Computed values

According to RPBE//rev-vdW-DF2, PF3* → PF2* + F* on Al/Rh-terminated RhAl(110) has an activation energy from the adsorbed reactant of 1.02 eV and an apparent activation energy relative to the gas-phase reactant of -0.17 eV. At the DFT-r2SCAN level, a Zn atom (neighbours O at 1.91, 1.96, 1.99 and 2.03 Å; nearest metal Zn at 2.91 Å) in amorphous InGaZnO4 quenched at 270 K/ps (defect-free quenched configuration #2) (remark: not checked against measurements; a learned potential made the glass) shows an initial-state contribution to the Zn 1s binding energy shift from the average over Zn atoms in the defect-free film of -0.06 eV. According to DFT (LDA), wurtzite AlN with Sc on 33.3% of the cation sites, with the dopants confined to every second basal plane (stress-free, Al32Sc16N48 cell, single domain) has an e33 piezoelectric coefficient of 2.21 C m⁻², an e31 piezoelectric coefficient of -0.68 C m⁻², an e15 piezoelectric coefficient of -0.31 C m⁻² and an effective e31 of a clamped film of -2.08 C m⁻². According to DD-PBE0, an intact N2 molecule in the interstitial space of amorphous In–Ga–Zn oxide (In/Ga/Zn = 3/1/2) (n-type limit with EF at the CBM, vs. N2 gas) (remark: a learned potential made the glass; not checked against measurements; without dispersion) has a site-to-site standard deviation of the formation energy E_f in the 0 charge state (sites beside voids) of 0.72 eV. At the rev-vdW-DF2 level, the reaction Si2* → 2 Si* on Ni/Si-terminated NiSi(111) (remark: the barrier may be far too high, as the path may not begin at the reactant's lowest pose) shows a Si–Si distance at the transition state (breaking bond) of 3.11 Å, a magnitude of the imaginary frequency at the transition state in the rigid-slab approximation of 23 cm^-1, a net charge on the adsorbate at the saddle point (Bader partitioning) of 0.33 e and a ZPE difference between transition state and initial state of -0.01 eV. According to DFT-r2SCAN, substitutional zinc on the aluminum site in GaAl7N8 (gallium aluminum nitride) in Cm (ordered alloy, Wyckoff position 2a, coordinated by 4 N at an average distance of 1.90 Å) has a nearest-neighbour Zn–N distance, charge state 0 of 1.96 Å, a magnitude of the Zn displacement from its lattice site for defect charge 0 of 0.06 Å, a nearest-neighbour Zn–N distance, charge state -1 of 2.02 Å and a magnitude of the Zn displacement from its lattice site for defect charge -1 of 0.02 Å. At the ωB97X-D3(BJ) level, gaseous SnCl3(acac)⁺ (doublet, cation of: (acetylacetonato)trichlorotin) shows a Hirshfeld spin population on the acetylacetonato ligand of 0.98. According to HSE06 on r²SCAN geometries, Fe substituting for Si at the Lomer dislocation in Si (elemental silicon) in Fd-3m (Burgers vector 1/2⟨110⟩, line along ⟨110⟩, glide plane (001), core structure: 5/7 ring, one defect per 15.4 Å of line) (remark: the same calculation in r2SCAN missed its lab check; the crystal between the cell's cores is strongly sheared) has a binding energy to the dislocation in charge state -1 (positive = attractive) of 1.08 eV and a binding energy to the dislocation in charge state 0 (positive = attractive) of 1.09 eV. According to ωB97M-V/C-PCM//B3LYP-D4, the aqueous oxidation of the Si-Si bond of SiF2-Si on an edge of a ten-atom cage cut from silicon and capped with H, as on a (100) face (a cluster model of silicon) by H2O2 (3 further explicit waters, etchant at 1 mol/L, multistep oxidation) (remark: this method missed its lab check; in ωB97M-V/SMD it lies below a neighboring minimum, so is no barrier from that side) has a free energy of TS1 (Si–O formation with H transfer) relative to the isolated reactants at 25 °C of 39.5 kJ/mol. According to DFT-PBEsol, the solute Al on the (111) surface of Cu in Fm-3m (unreconstructed, with the A step (close-packed, with a square microfacet), on the vicinal (557) surface with terraces 12.4 Å wide, one Al per 7.6 Å of step, with Al in place of a top-layer Cu atom at the step's foot) (remark: converged only to about 0.04 eV) has a ΔΦ relative to the clean surface of 0.03 eV. According to DD-PBE0, interstitial H in amorphous In-Sn-Zn oxide (In:Sn:Zn = 3:1:2) (145-atom sample no. 1) (remark: a learned potential made the glass; not checked against measurements) has a thermodynamic transition level (+1/-1) below EC (most favorable site per charge state, only hydride configurations at q = -1) of -0.93 eV and an Ec − E(+1/-1), lowest-energy site for each charge state of -0.35 eV. According to binary-encounter-Bethe (BEB) theory on Hartree-Fock orbitals with an ωB97M-V threshold, gaseous Mn(CO) (name: carbonylmanganese) (remark: not checked against measurements; Hartree-Fock's electronic state may differ from DFT's) has a maximum total EI cross section of 6.83 Å² and a position of the maximum in the electron ionisation cross-section of 64 eV.